Computed values

Formula  Symmetry  Case  Functional  Result  experimental value
CaCu5-type SrCu5  -  -3% biaxial strain in the (0001) plane, other dimensions held  PET-OMAD-S (machine-learned potential)  total energy per atom referenced to zero strain 17.70 meV atom⁻¹; average in-plane stress (tensile positive) -6.671 GPa  -
rhombohedral ordered Si0.5Ge0.5  R-3m, rhombohedral  -1% biaxial strain in the (11-20) plane  PBE0@PBE  calculated Eg 1.44 eV  Si0.5Ge0.5 (alloy, amorphous): optical gap = 1.43 eV (film, hydrogenated a-Si,Ge:H, about 50 at.% Ge, magnetron sputtered, Tauc plot)